When the reaction MoF5* → MoF4* + F* on Mo(110) precovered with 10.7 H per nm² (1.12 nm² cell) is calculated with RPBE//rev-vdW-DF2, the energy of the transition state relative to the gas-phase reactant is -1.39 eV and the energy of the transition state less that on the clean surface, both relative to the gas is 1.10 eV.